Calculated properties

La12In3Ga [P4/mmm], point defect Hf_{La} (site 3 of 5), substitution level 1/24 by DFT (PBEsol) => density of states N(E) averaged over approximately EF ± 0.4 eV 1.166 states/eV per atom
Ba2AlTaO6 [R-3m], Ti substituting for Al (site 1 of 2), 1 in 4 by PET-OMat-S (machine-learned potential) => substitution energy E_sub -0.38 eV
Au5AgSb [P4/mmm], point defect Au_{Ag}[0], 28-atom supercell by r2SCAN+SOC => density of states N(E) averaged over approximately EF ± 0.4 eV 0.361 states/eV per atom
In3Al2AsSb4 [Imm2], point defect V_{Sb}[0] (site 3 of 4), 30-atom supercell by DFT-LDA => calculated HOMO-LUMO gap 0.000 eV
Ba3Ta2O8 [R-3m], point defect Ti_{Ta}, substitution level 1/4 by DFT (r2SCAN) => net magnetic moment of the simulation cell (spin only) 1 Bohr magnetons, largest atomic spin magnetic moment 0.339 Bohr magnetons
HfTaTi2Se8 [Cm], point defect H_{i}[0], 36-atom supercell by BEEF-vdW => density of states N(E) averaged over approximately EF ± 0.4 eV 0.426 states/eV per atom
BaCu2Al [P6_3/mmc] by DFT (PBEsol) => ΔHf -0.19 eV per atom
Zr4AuN3 [P6_3/mmc], point defect F_{N} (site 2 of 2), substitution level 1/18 by DFT (r2SCAN) => lattice constant a 3.284 Å, lattice constant c 24.57 Å, average nearest-neighbor distance at the 6-coordinate dopant site 2.475 Å, volume change per atom 0.684 %